Simulation summary

r2SCAN+rVV10 predicts that K2PdI2Br4 (#139) has a cell volume per atom of 32.5 Å^3/atom.